| compound | symmetry | theory | volume [Å³/atom] |
|---|---|---|---|
| Na2ReN3 (sodium rhenium nitride) | Cmc2_1, No. 36 | r2SCAN meta-GGA | 15.9 |